HSE run on tetragonal Ti3TaP2 (I4mm) finished: shear modulus (VRH average) = 104.0 GPa, polycrystalline Young's modulus (Hill) = 263.9 GPa, C11 = 279.8 GPa, C12 = 153.4 GPa, C13 = 114.7 GPa, C33 = 391.0 GPa
SevenNet-0 (machine-learned potential) run on TiNiAl4 (P-1) finished: shear modulus (VRH average) = 25.72 GPa, polycrystalline Young's modulus (Hill) = 71.25 GPa, frequency of the highest optical mode at Γ in the computed cell = 377.0 cm-1, E − E(F222 ordering) = -105.9 meV per atom, Voigt-Reuss-Hill Poisson ratio ν_VRH = 0.385, polycrystalline longitudinal elastic wave velocity v_l = 5.929 km/s
SCAN+rVV10 run on trigonal Co2MgCaSi2 (P-3m1) finished: largest on-site spin moment = 0.671 Bohr magnetons
PBEsol+DMFT run on tetragonal CuCo2CrN (P4/mmm), keeping the CrCo2PdN lattice finished: maximum long-time d-shell magnetic moment in the paramagnetic phase = 2.309 Bohr magnetons, maximum short-time (τ = 0) d-shell moment = 2.921 Bohr magnetons